First-principles data

Crystal & Space group & Functional & Result \\
\hline
Zn$_{12}$Pd$_{3}$Mn & #123 & DFT (r2SCAN) & minimum Zn–Zn interatomic distance 2.67 Å; Pd–Zn nearest-neighbor distance 2.68 Å; Mn–Zn nearest-neighbor distance 2.69 Å \\
CaSbO$_{2}$Cl & #63 & DFT (r2SCAN) & Sb–O nearest-neighbor distance 2.08 Å; Ca–O nearest-neighbor distance 2.38 Å; Ca–Cl nearest-neighbor distance 3.09 Å \\
AgFeY$_{4}$ & #15 & DFT (r2SCAN) & Y–Fe nearest-neighbor distance 2.79 Å; Y–Ag nearest-neighbor distance 3.05 Å \\
PdK$_{2}$H$_{6}$ & #225 & DFT (r2SCAN) & Pd–H nearest-neighbor distance 1.63 Å; K–H nearest-neighbor distance 2.90 Å \\
La$_{4}$Sb$_{3}$As & #65 & r2SCAN+rVV10 & La–As nearest-neighbor distance 3.16 Å; La–Sb nearest-neighbor distance 3.22 Å \\
Pt$_{2}$Ru$_{3}$V$_{4}$ & #12 & DFT (r2SCAN) & minimum V–V interatomic distance 2.52 Å; V–Ru nearest-neighbor distance 2.56 Å; V–Pt nearest-neighbor distance 2.64 Å \\
Y4GaSiN & Cmcm & DFT (r2SCAN) & Y–N nearest-neighbor distance 2.29 Å; Y–Ga nearest-neighbor distance 2.97 Å; Y–Si nearest-neighbor distance 2.98 Å \\
ZnAuPdLa & #160 & DFT (r2SCAN) & Pd–Zn nearest-neighbor distance 2.63 Å; Au–Zn nearest-neighbor distance 2.71 Å; La–Au nearest-neighbor distance 3.14 Å \\
Sn$_{2}$As$_{2}$Se$_{5}$ & #164 & r2SCAN+rVV10 & As–Se nearest-neighbor distance 2.65 Å; Sn–Se nearest-neighbor distance 2.91 Å \\
CaNiVO$_{9}$P$_{2}$ & #62 & r2SCAN+U & P–O nearest-neighbor distance 1.51 Å; V–O nearest-neighbor distance 1.68 Å; Ni–O nearest-neighbor distance 2.02 Å; Ca–O nearest-neighbor distance 2.30 Å \\
Co$_{4}$Cu$_{3}$AgO$_{12}$ & #204 & r2SCAN+U & Cu–O nearest-neighbor distance 1.83 Å; Co–O nearest-neighbor distance 1.90 Å; Ag–O nearest-neighbor distance 2.55 Å \\
CrP$_{5}$O$_{15}$ & #11 & r2SCAN+U+rVV10 & P–O nearest-neighbor distance 1.45 Å; Cr–O nearest-neighbor distance 1.85 Å \\